r2SCAN+U gives Mg17Ni18RhO36 (P-1) a bulk modulus of 190 GPa.
the study of a defect (r2SCAN+rVV10, against HSE06's band edges) predicts that interstitial H in rhombohedral germanium(II) selenide (R3m) has a defect's formation energy in mid-gap, under the growth that favours it of 1.58 eV.